First-principles data

When a (100)-oriented surface of Ag3La20LiS32 (space group I-4) is calculated with DFT-r2SCAN, the surface energy is 0.59 J m⁻².

When the (100) surface of TaVNi (space group Amm2) (no spin) is calculated with DFT-r2SCAN, the surface energy is 2.73 J m⁻².

We ran DFT-r2SCAN on a (011)-oriented surface of SmI3O9 (space group P2_1/c) and found that its surface energy is 0.40 J m⁻².

We ran DFT-r2SCAN on the (001) surface of Ni5GaAl2 (space group Cmmm) (no spin) and found that its surface energy is 2.22 J m⁻².

When a (10-11)-oriented surface of Ni9ScU2 (space group R3m) is calculated with DFT-r2SCAN, the surface energy is 2.10 J m⁻².

We ran DFT-r2SCAN on a (011)-oriented surface of RbMoO6As (space group Fddd) (remark: perhaps lowered by a distortion) and found that its surface energy is 0.34 J m⁻².

When the (001) surface of AgAuSe4 (space group P21/m) is calculated with DFT-r2SCAN, the surface energy is 0.26 J m⁻².

When a (110)-oriented surface of Ga2ZnGeN4 (space group Pmn2_1) is calculated with r²SCAN+rVV10, the surface energy is 1.91 J m⁻².